Formula	Symmetry	Case	Theory	Remark	Result
tetragonal MgRh3In2	P4/mmm	-	DFT-PBEsol	-	bulk modulus 158 GPa
tetragonal Cs3MnI5	I4/mcm	-	DFT-HSE06	-	calculated widest gap near the Fermi level 4.357 eV; calculated gap between filled and empty levels 4.357 eV; largest spin moment on one atom 4.612 μB
rhombohedral MoSSe	R3m	2D form, 2 ML	rVV10	-	mean electron mass 0.54 m_e
tetragonal Ru5Ir4(100) surface	I4/mmm	8.0 Å thick film	DFT-PBEsol	-	work function 4.6 eV
tetragonal BaSr2Sc2O6	I4/mmm	-	optPBE-vdW	-	calculated widest gap near the Fermi level 2.060 eV; calculated gap between filled and empty levels 2.060 eV
cubic MnAl (manganese aluminum)	Pm-3m	titanium-for-manganese substitution (TiMn), 1-in-16 replacement	PBEsol+DMFT	-	largest lasting moment of a d shell in the paramagnet 2.640 μB; largest instantaneous moment of a d shell 3.007 μB
Hf3Ti2S4Se6	-	neutral S vacancy (site 2 of 4) in a sheet, 30-atom cell	TASK	-	work function 4.7 eV
Al7N4P3	Cm	O substituting for P (site 3 of 3), 1 in 6	DFT-r2SCAN	-	substitution energy -3.3 eV
Ca3ZrPd4	P4/mmm	-	DFT-PBEsol	-	bulk modulus 74 GPa
triclinic KCr3O8	P-1	neutral oxygen vacancy defect (VO) (site 2 of 3), 36-atom supercell	DFT-HSE06	-	mean outward shift of the defect site's first shell of neighbours 0.858 Å; largest shift of a host atom 0.869 Å
Ta6Al7	-	(10-11) slab, thickness of about 13 Å, with substitution of the outermost Al by Ge	HISS	-	density of states within about 0.2 eV of the Fermi level 0.438 states/eV per atom
CaV2O5	Pmmn	-	vdW-DF-cx	not the ground state; doubtful	calculated widest gap near the Fermi level 1.851 eV